{"formula": "olivine-type Cd2GeO4", "sg": "Pnma", "xc": "r2SCAN+rVV10", "modulus of rigidity [GPa]": 39, "Young's modulus [GPa]": 105}
{"formula": "Sr3SbBO3", "sg": "P63/mmc", "xc": "diffusion Monte Carlo on cohesion (with LDA's fixed nodes)", "DMC cohesive energy [eV atom⁻¹]": 5.32}